compound & symmetry & case & functional & remark & result \\
\hline
pre-reactive complex for the protonolysis reaction Hf(OH)$_{3}$I + H$_{2}$O → Hf(OH)$_{4}$ + HI in the gas phase & - & spin singlet & ωB97M-V//ωB97X-D3(BJ) & not checked against measurements & relative enthalpy at 298 K (vs. separated reactants) -59.4 kJ/mol \\
elementary step BHOC(CF$_{3}$)(CHC(CF$_{3}$)(O))* → BH* + hfac* over Ir(100) & - & hfac: hexafluoroacetylacetonate & r²SCAN+rVV10//rev-vdW-DF2 & not checked against measurements & surface reaction energy ΔE, each adsorbate in its own cell -0.56 eV \\
hydroxylated β-Ga$_{2}$O$_{3}$(010) at a terminal OH coverage of 5.8 nm⁻² and a bridging OH coverage of 5.8 nm⁻² & - & surface O atom (bonded to H and Ga, and to Si of the adsorbate; donating an H bond to O; 0.2 Å above the adsorbate-free surface's top heavy atom) beside the adsorbed product of the step O-H* + Si2Cl6 → O-Si(SiCl3)Cl2* + HCl (SiCl3 = trichlorosilyl), surface concentration Γ = 0.73 nm⁻² & HSE06 ΔSCF on r²SCAN+rVV10 geometries & its lab check passed, but had no case like this; the product may have lower forms & O 1s binding energy (referenced to the vacuum level of the adsorbate-free surface, calibrated to one measured line) 537.22 eV; O 1s relative binding energy (substrate line set to zero) 1.47 eV \\
non-crystalline In–Ga–Zn oxide with [In]:[Ga]:[Zn] = 2:3:1 & - & Ga atom (neighbours O at 1.88, 1.95, 1.97 and 2.03 Å; H at 1.58 Å; nearest metal Ga at 2.99 Å; 1.58 Å from the defect) at an O vacancy holding two H (charge 0; as two H on metals; the missing O was bonded to 1 In, 2 Ga and 1 Zn; nearest metals Ga at 2.0 Å, Ga at 2.2 Å, In at 2.3 Å, Zn at 2.8 Å and Ga at 3.4 Å) & LAK ΔSCF on r²SCAN geometries & not checked against measurements; a learned potential made the glass & Ga 2p core-level binding energy shift relative to the Ga average in the defect-free film -0.29 eV \\
interstitially incorporated P in amorphous Ti$_{38}$B$_{25}$N$_{37}$ & - & largest interstitial voids as initial sites, relaxed, arithmetic mean over sites & r2SCAN & a learned potential made the glass & Bader partial charge of phosphorus at rest, not at the saddle point -0.65 e; V$_{B}$(P), relaxed site 17.6 Å^3; local magnetic moment of P in the relaxed position 0 Bohr magnetons; nearest-neighbor distance of P in the relaxed structure 1.85 Å \\
initially bare Mo(211), after adsorbing 2.1 N per nm² & - & reaction 1/2 N2(g) → N(surface), 0.97 nm² cell & r²SCAN+rVV10 & this method missed its lab check; its electronic state is in doubt; r2SCAN+rVV10's magnetism here may be an artefact & average reaction energy from zero to this coverage -1.65 eV; ΔE$_{r}$ averaged over the coverage interval starting at 1.0 nm⁻² and ending at this coverage -1.76 eV \\
hexagonal niobium diboride & P6/mmm & Ca diffusion by exchange with a vacancy, occupying the Nb lattice site, associated with a missing Nb atom & PBEsol on r²SCAN geometries & the same calculation in r2SCAN missed its lab check & extrinsic diffusion activation energy (fixed vacancy concentration) 6.45 eV \\
(-111)-oriented monoclinic ZrO$_{2}$ after surface hydroxylation (4.5 × 10¹⁴ OH/cm² in bridging sites) & - & surface Zr atom (bonded to 7 O, and to F of the adsorbate; 1.5 Å below the adsorbate-free surface's top heavy atom) beside intact adsorbed HF, surface concentration Γ = 0.75 nm⁻² & r²SCAN+rVV10 & at best metastable, as a reacted form is lower & smallest bond length d(Zr–O) 2.13 Å; Zr-O bond length (max) 2.42 Å; surface–adsorbate Zr–F bond length 2.26 Å \\
amorphous InGaZnO$_{4}$ with a low mass density of 5.24 g cm⁻³ & - & O atom (neighbours Zn at 2.01 Å (which has 4 O), In at 2.09 Å (5 O), In at 2.14 Å (6 O), Zn at 2.16 Å (3 O); 2.92 Å from the defect) at an O vacancy with one H 2.8 Å away (charge -1; as H on metal; the missing O was bonded to 2 Ga and 2 Zn; the metals nearest to the vacant site are Ga at 1.5 Å, Ga at 1.6 Å, Zn at 2.5 Å, Zn at 2.8 Å and Ga at 3.6 Å) & HSE06 on r²SCAN geometries & such values missed their lab check; a learned potential made the glass; metals trap two of the electrons, and in HSE06 such forms are almost never as stable as charge +1 & ¹⁷O C_Q 2.75 MHz; asymmetry parameter of the nuclear quadrupole interaction 0.78 \\
interstitial C at the Si-terminated CoSi$_{2}$(111) ∥ Ta-terminated WC-prototype TaN(0001) coincidence interface & - & solute coverage 1 atom per 0.86 nm², 7:12 coincidence cell, 10.9° rotation, TaN strained -2.2% and -2.2% & PBEsol & not checked against measurements; an idealized interface, with no sites tried inside the TaN; it's nearly two separate defects in one place & segregation energy from its most stable form, which pushes one Co off its site into an interstice, in bulk CoSi2 (negative if bound) (most stable site) -1.59 eV \\
β-Si$_{3}$N$_{4}$(0001) covered with NH$_{2}$ (6.0 nm⁻²) and NH (6.0 nm⁻²) & - & band of the symmetric Si-N stretch of NH bonded to two Si (mixed with the symmetric Si-O stretch of O bonded to C and Si; one mode per cell) at the reacting site after the step N-H* + SiPh(OMe)3 → N-SiPh(OMe)2* + MeOH, 1.5 nm² per periodic cell & rev-vdW-DF2 & the product may have lower forms & mean internuclear distance r of the bonds taking part in the stretch 1.735 Å \\
second transition state in the aqueous cleavage of the Si-Cl bond of Si(SiH3)3-Cl (a cluster model of silicon after a halogen's etch) by water & - & 4 further explicit waters, in pure water, associative path; at this point: Si-Cl breaks and H transfer & B3LYP-D4/C-PCM & - & Si–Cl distance to the leaving group 2.768 Å; imag. freq. (abs. value) 555 cm⁻¹ \\
monoclinic HfO2 & P21/c & F on O's site next to La on Hf's site, charge -1, spin 1/2, on the O site with 3 Hf at a mean 2.08 Å, about C1 symmetry, nucleus: La with 6 O at 2.22 to 2.43 Å and 1 F at 2.34 Å, part of the defect, 4.23 Å from the atom with the most spin & HSE06 & this charge is never the stable one & N↑ − N↓ in the atom's Voronoi cell 0.000 electrons \\
non-crystalline In–Ga–Zn oxide with [In]:[Ga]:[Zn] = 5:1:3 & - & O atom (bonded to 1 Ga and 2 Zn; 2.87 Å from the defect) at interstitial H (charge -1; as a hydroxyl; nearest metals Zn at 2.5 Å, Zn at 2.8 Å, In at 2.8 Å, In at 2.8 Å and Zn at 2.8 Å) & r2SCAN & not checked against measurements; a learned potential made the glass; it may ionize in a larger cell; metals trap two of the electrons, and in HSE06 such forms are almost never as stable as charge +1; includes a lasting rearrangement of the glass; without the cell's charged background, about 0.2 eV higher per unit of positive charge; with the core hole its sign may differ & initial-state O 1s binding energy relative to the average for oxygen in the defect-free film -0.21 eV; initial-state contribution to the O 1s binding energy shift, referenced to the same atom with no defect present -0.08 eV \\
a bilayer of H-MoSeTe (Se-Mo-Te from the bottom) midway between AbA BaB and AbA CbC stacking & - & sites lettered from the bottom, anions in capitals & rev-vdW-DF2 & not checked against measurements & dipole potential step (upper vacuum relative to lower vacuum) 1269.4 mV \\
initial complex of YCl$_{3}$ with Zn(C$_{2}$H$_{5}$)$_{2}$ on the gas-phase ligand-exchange pathway to Y(C$_{2}$H$_{5}$)Cl$_{2}$ + Zn(C$_{2}$H$_{5}$)Cl & - & spin singlet & PBE0-D3(BJ)//ωB97X-D3(BJ) & not checked against measurements & relative enthalpy at 298 K (vs. separated reactants) -109.4 kJ/mol \\
clean wurtzite ZnO(10-10) & - & F atom (bonded to Zn of the surface) of reacted NF3 (split into FN (on O) and 2 × F (on Zn)), surface concentration Γ = 0.75 nm⁻² & r²SCAN ΔSCF on r²SCAN+rVV10 geometries & not checked against measurements; other products may be lower & initial-state contribution to the F 1s core-level shift relative to F bonded to N in gas-phase NF$_{3}$ -4.35 eV \\
interstitially incorporated Zr in amorphous WSi$_{2}$ & - & largest interstitial voids as initial sites, relaxed, arithmetic mean over sites & RPBE on r²SCAN geometries & the same calculation in r2SCAN missed its lab check; a learned potential made the glass; the glass settled further at some sites; single hops understate the barrier to diffusion & E$_{m}$ of the easiest single hop 1.52 eV; E$_{sol}$ at the TS of the minimum-barrier hop (vs. bulk Zr) 0.42 eV \\
(001)-oriented polar orthorhombic Hf$_{0.5}$Zr$_{0.5}$O$_{2}$ (space group Pca2_1) between short-circuited (110)-oriented molybdenum electrodes & - & 8 cation planes thick, ordered alloy, bcc Mo strained to fit the film, abrupt single-domain model, polarization counted from cubic fluorite, with Zr in place of all the outermost cations at its top interface, polarized toward the top interface & LDA on r²SCAN+rVV10 geometries & not checked against measurements & out-of-plane electric field E$_{film}$ (negative if opposed to the polarization P) 2.8 MV/cm \\
hydrolysis of the Ge–O bond of GeH$_{3}$-OH in aqueous solution & - & associative pathway in pure water, 3 extra explicit H2O & LC-ωPBE-D3(BJ)/SMD//B3LYP-D4 & this method missed its lab check & relative Gibbs energy of the pre-reactive complex (25 °C, separated reactants as zero) 13.7 kJ/mol; ΔG$_{IM}$ relative to the sum of the isolated reactants (adduct intermediate, T = 25 °C) 96.3 kJ/mol; G$_{rel}$ of the second TS (Ge–O bond rupture with 2 H transfers, 25 °C, isolated reactants = 0) 98.3 kJ/mol; G(product complex) − G(separated reactants) at 25 °C 11.9 kJ/mol \\
GaN(0001) with OH on 75% and H$_{2}$O on 25% of the top-layer Ga atoms & - & reaction O-H* + InMe3 → O-InMe2* + CH4 (first ligand exchange), in-plane supercell area 1.05 nm² & transition-state theory on r²SCAN+rVV10 & this method missed its lab check on barriers; other bonds change too; the polar slab has an unscreened field & log10 of the rate constant in s⁻¹ from the adsorbed state at 100 °C 10.3; log10 of the rate constant in s⁻¹ from the adsorbed state at 200 °C 10.8; log10 of the rate constant in s⁻¹ from the adsorbed state at 300 °C 11.2; log10 of the rate constant in s⁻¹ from the adsorbed state at 400 °C 11.4 \\
diamond-cubic germanium & Fd-3m & S–O defect pair (S$_\text{Ge}$–O$_\text{i}$), at the measured lattice, charge +2, Cs symmetry, atom: the defect's O, with 2 Ge as neighbours & r2SCAN & - & on-site IFC along the stiffest principal axis (rest of the lattice fixed) 37.7 eV/Å²; on-site force constant along the intermediate principal axis (all other atoms fixed) 7.97 eV/Å²; on-site force constant along the softest direction (all other atoms fixed) 0.77 eV/Å² \\
one Se atom on a free-standing hexagonal BN monolayer with one N atom and its three nearest neighbours removed and the 6 atoms at the pore edge replaced by O & - & landing-site geometry & HSE06-D3(BJ) on r²SCAN+rVV10 geometries & - & magnetic moment from the integrated net spin density 2 Bohr magnetons; computed E$_{LUMO}$ − E$_{HOMO}$ at Γ (68 sheet atoms per periodic cell) 1.90 eV \\
nickel interstitial in hydrogenated SiCN glass, 21 at.% hydrogen & - & net charge 0, mean of per-cell minimum-energy sites & r2SCAN & not checked against measurements; the glass is a bond-switching model; the guest binds to a flaw of the glass in some cells; the glass settled further in some cells & E$_{sol}$ (ref. bulk Ni) 0.38 eV; solution energy relative to a free nickel atom -4.21 eV \\
acetylacetone (enol) adsorbed on fluorinated MgO(111), with 13.1 bridging F per nm² & - & not dissociated, surface concentration 1.09E14 cm-2 & RPBE-D3//r²SCAN+rVV10 & not checked against measurements & E$_{slab}$+ads − E$_{slab}$ − E$_{ads}$,free -0.51 eV \\
amorphous-Al$_{2}$O$_{3}$/bixbyite-In$_{2}$O$_{3}$(001) stack & - & Al atom (bonded to 3 O at 1.74 to 1.81 Å and 1 Al at 2.69 Å; 1.5 Å from the defect's centre; 0.9 Å into the amorphous Al2O3 from the interface) at an O vacancy (charge 0; 1.9 Å into the amorphous Al2O3 from the interface) in a stack & PBEsol ΔSCF on HSE06 geometries & atoms' shifts narrowly missed their lab check; one small model of the interface; the frozen core made Al's shifts 12% off in test molecules & ΔBE(Al 2p) vs. the interior mean of defect-free amorphous Al$_{2}$O$_{3}$ -1.69 eV; initial-state (IS) core-level shift ΔE$_{IS}$ of Al 2p, with the mean binding energy inside the defect-free amorphous Al$_{2}$O$_{3}$ taken as zero -0.83 eV; final-state term in ΔE$_{B}$(Al 2p), taking the interior mean of the defect-free amorphous Al$_{2}$O$_{3}$ as zero -0.86 eV \\
attack of HF(aq) that breaks the Si–N bond of Si(NH$_{2}$)$_{3}$-NH$_{2}$ (a cluster representing silicon nitride) & - & with 6 extra explicit water molecules and 1 M etchant, via an associative route other than the lowest route identified & ωB97M-V/SMD//B3LYP-D4 & this method missed its lab check; ωB97M-V's Si-N barriers are far below those from measured etch rates & Gibbs free energy barrier at 25 °C (largest rise from the reactants or any preceding minimum) 28.4 kJ/mol \\
wurtzite aluminum nitride & P6$_{3}$mc & Li–Sc defect pair (Li$_\text{Al}$–Sc$_\text{Al}$), charge 0, spin 1, about Cs symmetry, nucleus: Al with 4 N at 1.87 to 1.88 Å, 1.88 Å from the atom with the most spin, mean of 2 alike & HSE06 & the isotropic part lacks core polarization & ²⁷Al isotropic hyperfine coupling constant -13.6 MHz; axial part b of the aluminum-27 hyperfine interaction (A∥ = A$_{iso}$ + 2b) 0.46 MHz \\
hexagonal tantalum disilicide & P6$_{2}$22 & free-standing [10-10] nanowire (d = 0.45 nm), 9-atom Ta$_{3}$Si$_{6}$ repeat unit & PBEsol on rescaled r²SCAN geometries & partly reconstructed from the ideal cut & N(E$_{F}$) 0.638 states/(eV atom) \\
V_O defect in the vicinity of the interface between Al$_{2}$O$_{3}$ and the As-terminated (001) surface of GaAs & - & in amorphous Al$_{2}$O$_{3}$, 1.8 Å from interface 1, where the upper (001) face of GaAs, terminated by As, meets Al$_{2}$O$_{3}$ & HSE06 & one site in one model; shallow levels aren't counted & stable charge from the valence band maximum to the conduction band minimum of GaAs 0.00 e \\
amorphous indium-gallium oxide (1:5 In:Ga) & - & In atom (with a share of the trapped electrons; neighbours O at 2.15, 2.20, 2.33 and 2.34 Å; nearest metal Ga at 2.62 Å; 2.82 Å from the defect) at interstitial H (charge -1; as a hydroxyl; nearest metals Ga at 2.3 Å, Ga at 2.7 Å, Ga at 2.7 Å, Ga at 2.7 Å and In at 2.8 Å) & r2SCAN & such values missed their lab check, which had only other elements; a learned potential made the glass; metals trap two of the electrons, and in HSE06 such forms are almost never as stable as charge +1; includes a lasting rearrangement of the glass & ¹¹⁵In quadrupolar coupling constant C_Q -477 MHz; asymmetry parameter of the nuclear quadrupole interaction 0.20 \\
gaseous SrH & - & name: strontium monohydride & G0W0@ωB97X-D3(BJ)//ωB97X-D3(BJ) & not checked against measurements & vertical ionization energy from occupied level 1 (counted from the HOMO, degenerate levels as one) 5.5 eV; vertical ionization energy from occupied level 2 (counted from the HOMO, degenerate levels as one) 7.9 eV; vertical ionization energy from occupied level 3 (counted from the HOMO, degenerate levels as one) 8.3 eV \\